Calculated properties

With DFT-PBEsol, we obtain for HfTiSO (P3m1) a lowest zone-center optical phonon frequency (negative if imaginary) of 166.1 cm⁻¹.

With DFT-r2SCAN, we obtain for La<sub>2</sub>SbF<sub>2</sub>Cl (P4mm, No. 99) (remark: doubtful: the cell is unstable against strain in DFT) a Hill-averaged shear modulus G<sub>H</sub> of 18.05 GPa, a Hill Young's modulus E<sub>H</sub> of 49.72 GPa, a C<sub>11</sub> of 109.8 GPa, a C<sub>12</sub> of 35.56 GPa, a C<sub>13</sub> of 57.03 GPa and a C<sub>33</sub> of 88.66 GPa.

Calculations on AuCu3-type Pd<sub>3</sub>La with DFT-PBE yield a bulk elastic modulus of 109 GPa.

With PW91, we obtain for LaSnAlTiO6 (F-43m) a theoretical band gap of 2.04 eV.

With DFT-PBE, we obtain for GeSnS<sub>3</sub>Se (P3m1, No. 156) a m<sub>h</sub>* (harmonic average over directions) of 0.639 m₀.

With PBE+U, we obtain for Nb<sub>2</sub>EuRb<sub>2</sub>O<sub>7</sub> (I4/mmm, No. 139) a cell volume per atom of 15.7 Å^3/atom.

Calculations on SiIn (P6<sub>3</sub>mc, No. 186) with DFT-r2SCAN yield a DOS within ~0.2 eV of E<sub>F</sub> of 0.498 states/eV per atom and an average Fermi velocity of 7.303 10⁵ m/s.

Calculations on Fe<sub>2</sub>CdO<sub>4</sub> (I4<sub>1</sub>/amd, No. 141) with DFT-PBEsol yield a formation energy per atom of -1.18 eV per atom. When Fe2CdO4 (Fd-3m) is measured, the formation enthalpy is -1069.8 kJ/mol.

With DFT-PBEsol, we obtain for NiCo<sub>2</sub>Cu (Pmm2, No. 25) ([100], [001] shear strain component = +3.38%) a DOS within ~0.2 eV of E<sub>F</sub> of 1.097 states/eV per atom, an average Fermi velocity of 2.527 10⁵ m/s, a spin polarization near the Fermi level of -70.93 % and a largest on-site spin moment of 1.676 μ_B.

Calculations on SnHfO<sub>4</sub> (Pmn2<sub>1</sub>, No. 31) (20 GPa) with DFT-r2SCAN yield an a of 3.148 Å, a b of 9.401 Å, a unit-cell parameter c of 4.574 Å, a D<sub>calc</sub> of 8.863 g/cc, an average nearest-neighbor distance of 2.008 Å and an average nearest-neighbor distance at the 6-coordinate Sn site of 2.021 Å.

Calculations on a nanosheet of WTaTe<sub>4</sub> (isotropic in-plane strain of +3%) with DFT-PBE yield an average nearest-neighbor distance of 2.775 Å, a thickness between the outermost atoms of 3.685 Å, a shortest Ta–neighbor distance in the first coordination shell of 2.807 Å and a distance from Ta to its farthest first-shell neighbor of 2.847 Å.

With PW91, we obtain for high quartz (SiO<sub>2</sub>) (remark: doubtful) a m<sub>h</sub>* (harmonic average over directions) of 2.672 m₀.